{"formula": "GaN (gallium nitride)", "case": "defect pair of a substitutional zinc impurity at the gallium site and a nitrogen-site vacancy, charge +1, spin 1/2, about Cs symmetry, nucleus: Ga with 3 N at 1.89 Å, 3.51 Å from the atom with the most spin", "xc": "DD-PBE0 on HSE06 geometries", "remark": "this charge is never the stable one", "quadrupole coupling eQVzz/h of ⁶⁹Ga [MHz]": 87.1, "net spin on the atom (in its Voronoi cell) [electrons]": 0.141}